Simulation summary

r²SCAN predicts that BiBaO2I (Cmcm) has a density of 6.56 g/cm³, an energy above the lowest-energy combination of other phases of -75 meV/atom and a cohesive energy of 4.26 eV atom⁻¹.
r²SCAN gives Rh3LaB2 (P6/mmm) a density of 9.52 g/cm³, an energy above the lowest-energy combination of other phases of 21 meV/atom, a cohesive energy of 6.14 eV atom⁻¹ and a density of states at the Fermi level of 0.48 per eV per atom.